Crystal & Symmetry & Functional & Mean imaginary part of the interband dielectric function from 800 to 2500 nm \\
\hline
Ga3Ca2Si & Cm & r2SCAN meta-GGA & 29 \\